First-principles data

- B2 LuZn (Pm-3m), -2.4% biaxial strain in the (001) plane: DFT (r2SCAN) density of electronic states g(E) within roughly 0.2 eV on either side of the Fermi level 0.652 states/eV per atom, mean Fermi velocity ⟨v_F⟩ 4.938 10⁵ m/s, total energy per atom referenced to zero strain 7.980 meV per atom, avg. in-plane stress (+ = tension) -2.805 GPa
- Sc3Ru2Ga (P4/mmm), +2% biaxial strain in the (001) plane: DFT (LDA) density of electronic states g(E) within roughly 0.2 eV on either side of the Fermi level 0.510 states/eV per atom
- MoTa5 (#65): DFT-PBEsol density of electronic states g(E) within roughly 0.2 eV on either side of the Fermi level 1.119 states/eV per atom
- Cd2LaRh (#63), on the lattice of Mg2LaRh: DFT-PBEsol density of electronic states g(E) within roughly 0.2 eV on either side of the Fermi level 0.571 states/eV per atom
- TiCoCu (I4mm): DFT (r2SCAN) density of electronic states g(E) within roughly 0.2 eV on either side of the Fermi level 0.601 states/eV per atom, mean Fermi velocity ⟨v_F⟩ 2.770 10⁵ m/s, electron spin polarization in an energy window around E_F -47.02 %, highest spin magnetic moment among all atomic sites 1.286 μB
- AsCuSe4 (#12): DFT-PBEsol density of electronic states g(E) within roughly 0.2 eV on either side of the Fermi level 0.501 states/eV per atom
- CeLi2Au3 (P4/mmm): HSEsol density of electronic states g(E) within roughly 0.2 eV on either side of the Fermi level 0.497 states/eV per atom
- GaNi5P (#123): DFT (LDA) density of electronic states g(E) within roughly 0.2 eV on either side of the Fermi level 0.170 states/eV per atom
- LaGdNi4Ga2 (P-6m2): DFT-PBEsol density of electronic states g(E) within roughly 0.2 eV on either side of the Fermi level 0.641 states/eV per atom, electron spin polarization in an energy window around E_F 0.58 %, Hill-averaged shear modulus G_H 38.06 GPa, aggregate Young's modulus Y (VRH) 100.5 GPa, elastic modulus C11 187.1 GPa, elastic modulus C12 84.09 GPa
- Ti2FeIr2CuGa2 (P-4m2), -0.5% biaxial strain in the (001) plane: DFT-PBEsol density of electronic states g(E) within roughly 0.2 eV on either side of the Fermi level 0.515 states/eV per atom, electron spin polarization in an energy window around E_F 23.08 %, highest spin magnetic moment among all atomic sites 1.050 μB, total energy per atom referenced to zero strain 0.633 meV per atom, avg. in-plane stress (+ = tension) -1.080 GPa
- Ta4IrCu3 (Pmmm), +1.5% uniaxial strain along [010]: DFT (r2SCAN) density of electronic states g(E) within roughly 0.2 eV on either side of the Fermi level 0.725 states/eV per atom, total energy per atom referenced to zero strain 0.814 meV per atom, uniaxial stress (tension positive) 1.414 GPa
- Ag3Al3Co2 (#123), at 2.5 GPa: hybrid DFT (HSE06) density of electronic states g(E) within roughly 0.2 eV on either side of the Fermi level 0.227 states/eV per atom, electron spin polarization in an energy window around E_F -5.99 %, highest spin magnetic moment among all atomic sites 1.561 μB
- Ga2NiRh3 (#164): DFT-PBEsol density of electronic states g(E) within roughly 0.2 eV on either side of the Fermi level 0.951 states/eV per atom, electron spin polarization in an energy window around E_F -20.02 %, highest spin magnetic moment among all atomic sites 0.418 μB
- AgCuMgZn6 (#8), +1.5% biaxial strain in the (010) plane: DFT (r2SCAN) density of electronic states g(E) within roughly 0.2 eV on either side of the Fermi level 0.256 states/eV per atom, avg. in-plane stress (+ = tension) 1.344 GPa
- L12 NbRu3, +1.2% uniaxial strain along [110]: DFT (r2SCAN) density of electronic states g(E) within roughly 0.2 eV on either side of the Fermi level 1.081 states/eV per atom, mean Fermi velocity ⟨v_F⟩ 4.940 10⁵ m/s, uniaxial stress (tension positive) 3.843 GPa
- Co2Ge3W (#115), on the lattice of Co2WSi3: DFT (r2SCAN) density of electronic states g(E) within roughly 0.2 eV on either side of the Fermi level 0.092 states/eV per atom, Hill-averaged shear modulus G_H 86.76 GPa, aggregate Young's modulus Y (VRH) 235.0 GPa, elastic modulus C11 428.4 GPa, elastic modulus C12 182.1 GPa, elastic modulus C13 192.9 GPa
- HfMo2N2Ti (#6): LAK density of electronic states g(E) within roughly 0.2 eV on either side of the Fermi level 0.417 states/eV per atom
- BaCd6Zn (#123), +2% biaxial strain in the (110) plane, other dimensions held: DFT (r2SCAN) density of electronic states g(E) within roughly 0.2 eV on either side of the Fermi level 0.467 states/eV per atom, total energy per atom referenced to zero strain 6.103 meV per atom, avg. in-plane stress (+ = tension) 1.781 GPa
- Ti3SeTe5 (P3m1), +3% shear strain between [1-100] and [11-20]: rev-vdW-DF2 density of electronic states g(E) within roughly 0.2 eV on either side of the Fermi level 0.494 states/eV per atom, total energy per atom referenced to zero strain 2.590 meV per atom, shear component of the stress tensor 1.038 GPa
- Ru5Pt4 (I4/mmm), +1% uniaxial strain along [110]: hybrid DFT (HSE06) density of electronic states g(E) within roughly 0.2 eV on either side of the Fermi level 0.569 states/eV per atom, total energy per atom referenced to zero strain 1.738 meV per atom, uniaxial stress (tension positive) 4.018 GPa
- S2SeTeTi2 (#8): rev-vdW-DF2 density of electronic states g(E) within roughly 0.2 eV on either side of the Fermi level 0.350 states/eV per atom
- MoW8 (#139): DFT-PBEsol density of electronic states g(E) within roughly 0.2 eV on either side of the Fermi level 0.473 states/eV per atom
- Al3Zr2 (#63): optB86b-vdW density of electronic states g(E) within roughly 0.2 eV on either side of the Fermi level 0.384 states/eV per atom
- Ge4Nb2TiZr3 (#38), +6.75% shear strain between [001] and [010]: optB88-vdW density of electronic states g(E) within roughly 0.2 eV on either side of the Fermi level 0.506 states/eV per atom